Mo2NaO5 (No. 12) was studied in r²SCANh, where its volume equals 12 Å^3/atom.
MgRb2SiTe2Se2 (No. 113) was studied in r²SCAN+rVV10, where its volume equals 31 Å^3/atom.
Within r²SCAN+rVV10, MoHgTe2 (No. 194) is found to have a volume of 27 Å^3/atom.
Within r²SCAN+rVV10, GaLaSiO (No. 160) is found to have a volume of 20 Å^3/atom.